DFT results

r²SCAN+rVV10 predicts that ethanoic acid adsorbed on an uncovered palladium (111) surface (molecular adsorbate, areal density 0.95 nm⁻²) has a deformation energy of the surface of 0.02 eV, an adsorbate contribution to the deformation energy of 0.10 eV, a ΔE_int of the deformed adsorbate and slab of -1.00 eV and a nonlocal correlation contribution to the adsorption energy (dispersion) of -0.28 eV.
r²SCAN+rVV10 predicts that TiCl₄ adsorbed at a hydroxylated wurtzite ZnO(0001) surface bearing 5.6 OH in bridging sites per nm² (molecular adsorbate, areal density 0.92 nm⁻²) (remark: the slab has an unscreened polarization field; a bond of the surface opens) has a deformation energy of the surface of 3.65 eV, an adsorbate contribution to the deformation energy of 2.70 eV, a ΔE_int of the deformed adsorbate and slab of -10.13 eV, a nonlocal correlation contribution to the adsorption energy (dispersion) of -0.50 eV, a zero-point energy change upon adsorption (ΔZPE) of 0.03 eV and a highest harmonic wavenumber of the adsorbate of 910 1/cm.
r²SCAN+rVV10 predicts that NbCl₅ on Ru(0001) with every fcc hollow filled by H (molecular adsorbate, areal density 0.99 nm⁻²) has a deformation energy of the surface of 0.00 eV, an adsorbate contribution to the deformation energy of 0.09 eV, a ΔE_int of the deformed adsorbate and slab of -0.71 eV, a nonlocal correlation contribution to the adsorption energy (dispersion) of -0.54 eV, a zero-point energy change upon adsorption (ΔZPE) of 0.01 eV and a highest harmonic wavenumber of the adsorbate of 445 1/cm.
r²SCAN+rVV10 predicts that CH₂F₂ on β-Si₃N₄(0001) with surface coverages of 6.0 NH₂/nm² and 6.0 NH/nm² (molecular adsorbate, areal density 0.67 nm⁻²) has a deformation energy of the surface of 0.01 eV, an adsorbate contribution to the deformation energy of 0.01 eV, a ΔE_int of the deformed adsorbate and slab of -0.42 eV, a nonlocal correlation contribution to the adsorption energy (dispersion) of -0.17 eV, a zero-point energy change upon adsorption (ΔZPE) of 0.03 eV and a highest harmonic wavenumber of the adsorbate of 3152 1/cm.
r²SCAN+rVV10 predicts that ZnEt2 adsorbed on fluorinated monoclinic HfO2(-111), with 18.3 F per nm² (molecular adsorbate, areal density 0.76 nm⁻²) (remark: the surface is metastable, as it has a lower form; a bond of the surface opens) has a deformation energy of the surface of 0.30 eV, an adsorbate contribution to the deformation energy of 0.06 eV, a ΔE_int of the deformed adsorbate and slab of -1.02 eV and a nonlocal correlation contribution to the adsorption energy (dispersion) of -0.45 eV.
r²SCAN+rVV10 predicts that NMe3 adsorbed on α-cristobalite SiO2(101) with 2.4 OSiMe3 and 2.4 OH per nm² (molecular adsorbate, areal density 0.61 nm⁻²) (remark: distant slab atoms move, so it may depend on the cell's size; one of several forms of this termination) has a deformation energy of the surface of 0.44 eV, an adsorbate contribution to the deformation energy of 0.01 eV, a ΔE_int of the deformed adsorbate and slab of -1.09 eV and a nonlocal correlation contribution to the adsorption energy (dispersion) of -0.46 eV.
r²SCAN+rVV10 gives HBr on the bare In₀.₅Ga₀.₅As(110) surface (molecular adsorbate, areal density 0.69 nm⁻²) (remark: the alloy is an ordered stand-in; at best metastable, as a reacted form is lower in r2SCAN+rVV10) a deformation energy of the surface of 0.01 eV, an adsorbate contribution to the deformation energy of 0.00 eV, a ΔE_int of the deformed adsorbate and slab of -0.44 eV, a nonlocal correlation contribution to the adsorption energy (dispersion) of -0.15 eV, a zero-point energy change upon adsorption (ΔZPE) of 0.03 eV and a highest harmonic wavenumber of the adsorbate of 2543 1/cm.
r²SCAN+rVV10 predicts that HNEt2 adsorbed on bare RuAl(110) (molecular adsorbate, areal density 1.00 nm⁻²) has a deformation energy of the surface of 0.12 eV, an adsorbate contribution to the deformation energy of 0.28 eV, a ΔE_int of the deformed adsorbate and slab of -1.90 eV and a nonlocal correlation contribution to the adsorption energy (dispersion) of -0.50 eV.
r²SCAN+rVV10 predicts that the CF₃COOH adsorption complex on fully NH-terminated TiN(111), the NH sitting in the following N layer positions (molecular adsorbate, areal density 1.08 nm⁻²) (remark: an idealized termination) has a deformation energy of the surface of 0.22 eV, an adsorbate contribution to the deformation energy of 0.11 eV, a ΔE_int of the deformed adsorbate and slab of -1.02 eV and a nonlocal correlation contribution to the adsorption energy (dispersion) of -0.23 eV.
r²SCAN+rVV10 gives tBuCOOH adsorbed on hydroxylated monoclinic ZrO2(-111), with 4.5 bridging OH per nm² (molecular adsorbate, areal density 0.75 nm⁻²) (remark: at best metastable, as a reacted form is lower in r2SCAN+rVV10) a deformation energy of the surface of 0.33 eV, an adsorbate contribution to the deformation energy of 0.28 eV, a ΔE_int of the deformed adsorbate and slab of -2.10 eV and a nonlocal correlation contribution to the adsorption energy (dispersion) of -0.38 eV.
r²SCAN+rVV10 gives atomic F adsorbed on hydroxylated anatase TiO2(001), with 4.7 terminal OH per nm² (surface coverage 0.78 /nm²) (remark: the real surface's reconstruction is left out) a deformation energy of the surface of 2.63 eV, a ΔE_int of the deformed adsorbate and slab of -4.66 eV, a nonlocal correlation contribution to the adsorption energy (dispersion) of -0.13 eV, a zero-point energy change upon adsorption (ΔZPE) of 0.06 eV and a highest harmonic wavenumber of the adsorbate of 511 1/cm.
r²SCAN+rVV10 gives ZnEt2 adsorbed on W(110), with half a layer of O in threefold hollows (2×1) (molecular adsorbate, areal density 0.88 nm⁻²) (remark: at best metastable, as a reacted form is lower in r2SCAN+rVV10) a deformation energy of the surface of 0.56 eV, an adsorbate contribution to the deformation energy of 1.47 eV, a ΔE_int of the deformed adsorbate and slab of -3.35 eV and a nonlocal correlation contribution to the adsorption energy (dispersion) of -0.66 eV.
r²SCAN+rVV10 gives the SiH₂Cl₂ adsorption complex on Si₀.₅Ge₀.₅(100)-(2x1) at an hydrogen coverage of one atom per dimer atom (molecular adsorbate, areal density 0.82 nm⁻²) (remark: one random arrangement of the alloy) a deformation energy of the surface of 0.00 eV, an adsorbate contribution to the deformation energy of 0.00 eV, a ΔE_int of the deformed adsorbate and slab of -0.30 eV, a nonlocal correlation contribution to the adsorption energy (dispersion) of -0.21 eV, a zero-point energy change upon adsorption (ΔZPE) of 0.01 eV and a highest harmonic wavenumber of the adsorbate of 2275 1/cm.
r²SCAN+rVV10 predicts that SiH2(NHtBu)2 adsorbed on bare C54-TiSi2(001) (coverage 0.64 per nm², intact) (remark: the thin slab distorts; the surface is metastable, as it has a lower form; at best metastable, as a reacted form is lower in r2SCAN+rVV10) has a deformation energy of the surface of 0.52 eV, an adsorbate contribution to the deformation energy of 2.49 eV, a ΔE_int of the deformed adsorbate and slab of -4.60 eV and a nonlocal correlation contribution to the adsorption energy (dispersion) of -0.83 eV.
r²SCAN+rVV10 predicts that Si(100)-(2×1) with one Cl on each dimer atom and adsorbed Co(CO)₃(NO) (molecular adsorbate, areal density 0.85 nm⁻²) has a deformation energy of the surface of 0.00 eV, an adsorbate contribution to the deformation energy of 0.00 eV, a ΔE_int of the deformed adsorbate and slab of -0.32 eV and a nonlocal correlation contribution to the adsorption energy (dispersion) of -0.22 eV.
r²SCAN+rVV10 predicts that EtSH adsorbed on hydroxylated bixbyite Y2O3(111), with 3.1 bridging OH per nm² (molecular adsorbate, areal density 0.52 nm⁻²) (remark: at best metastable, as a reacted form is lower in r2SCAN+rVV10) has a deformation energy of the surface of 0.22 eV, an adsorbate contribution to the deformation energy of 0.05 eV, a ΔE_int of the deformed adsorbate and slab of -1.11 eV and a nonlocal correlation contribution to the adsorption energy (dispersion) of -0.27 eV.
r²SCAN+rVV10 predicts that GeBr₄ adsorbed on the hydroxylated α-Al₂O₃ (0001) surface (15.3 bridging OH nm⁻²) (molecular adsorbate, areal density 0.73 nm⁻²) has a deformation energy of the surface of 0.01 eV, an adsorbate contribution to the deformation energy of 0.01 eV, a ΔE_int of the deformed adsorbate and slab of -0.56 eV, a nonlocal correlation contribution to the adsorption energy (dispersion) of -0.35 eV, a zero-point energy change upon adsorption (ΔZPE) of 0.01 eV and a highest harmonic wavenumber of the adsorbate of 328 1/cm.
r²SCAN+rVV10 predicts that C₂H₄(ads) on bare cubic-phase TaN(100), distorted (molecular adsorbate, areal density 0.65 nm⁻²) (remark: the thin slab distorts; the surface is metastable, as it has a lower form) has a deformation energy of the surface of 0.80 eV, an adsorbate contribution to the deformation energy of 2.62 eV, a ΔE_int of the deformed adsorbate and slab of -5.12 eV, a nonlocal correlation contribution to the adsorption energy (dispersion) of -0.24 eV, a zero-point energy change upon adsorption (ΔZPE) of 0.01 eV and a highest harmonic wavenumber of the adsorbate of 3022 1/cm.
r²SCAN+rVV10 gives CO₂ on an otherwise clean Cu(111) surface (molecular adsorbate, areal density 1.14 nm⁻²) a deformation energy of the surface of 0.00 eV, an adsorbate contribution to the deformation energy of 0.00 eV, a ΔE_int of the deformed adsorbate and slab of -0.22 eV, a nonlocal correlation contribution to the adsorption energy (dispersion) of -0.14 eV, a zero-point energy change upon adsorption (ΔZPE) of 0.00 eV and a highest harmonic wavenumber of the adsorbate of 2386 1/cm.
r²SCAN+rVV10 gives MoF₆ on AlN(0001) with 75% of top Al sites capped by NH₂ and 25% by NH₃ (molecular adsorbate, areal density 1.00 nm⁻²) (remark: the gap nearly closes, so it's sensitive to the cell and method; the slab has an unscreened polarization field) a deformation energy of the surface of 0.08 eV, an adsorbate contribution to the deformation energy of 0.08 eV, a ΔE_int of the deformed adsorbate and slab of -0.71 eV and a nonlocal correlation contribution to the adsorption energy (dispersion) of -0.22 eV.
r²SCAN+rVV10 predicts that SiH₃(NiPr₂) adsorbed on Mo(110)-(2×1)-O with 0.5 ML O in threefold hollows (molecular adsorbate, areal density 0.89 nm⁻²) (remark: at best metastable, as a reacted form is lower in r2SCAN+rVV10) has a deformation energy of the surface of 0.09 eV, an adsorbate contribution to the deformation energy of 0.19 eV, a ΔE_int of the deformed adsorbate and slab of -1.43 eV and a nonlocal correlation contribution to the adsorption energy (dispersion) of -0.57 eV.
r²SCAN+rVV10 gives SiH2(NMe2)2 adsorbed on bare CoSi2(111), ending in a Si-Co-Si trilayer (molecular adsorbate, areal density 0.91 nm⁻²) (remark: partly dissociated, with a bond stretched by over 18%) a deformation energy of the surface of 0.30 eV, an adsorbate contribution to the deformation energy of 4.67 eV, a ΔE_int of the deformed adsorbate and slab of -7.37 eV and a nonlocal correlation contribution to the adsorption energy (dispersion) of -0.75 eV.
r²SCAN+rVV10 gives ZrCl4 adsorbed on GaN(0001), with OH on three in four of the top Ga atoms and H2O on the rest (coverage 0.95 per nm², intact) (remark: partly dissociated, with a bond stretched by over 18%; the slab has an unscreened polarization field; the surface is metastable, as it has a lower form; at best metastable, as a reacted form is lower in r2SCAN+rVV10) a deformation energy of the surface of 2.83 eV, an adsorbate contribution to the deformation energy of 3.51 eV, a ΔE_int of the deformed adsorbate and slab of -8.27 eV, a nonlocal correlation contribution to the adsorption energy (dispersion) of -0.56 eV, a zero-point energy change upon adsorption (ΔZPE) of 0.03 eV and a highest harmonic wavenumber of the adsorbate of 375 1/cm.
r²SCAN+rVV10 gives AlCl₃ adsorbed at the bare (001) face of β-Mo₂N (molecular adsorbate, areal density 0.69 nm⁻²) (remark: the surface is metastable, as it has a lower form) a deformation energy of the surface of 0.40 eV, an adsorbate contribution to the deformation energy of 1.86 eV, a ΔE_int of the deformed adsorbate and slab of -5.58 eV, a nonlocal correlation contribution to the adsorption energy (dispersion) of -0.55 eV, a zero-point energy change upon adsorption (ΔZPE) of 0.02 eV and a highest harmonic wavenumber of the adsorbate of 467 1/cm.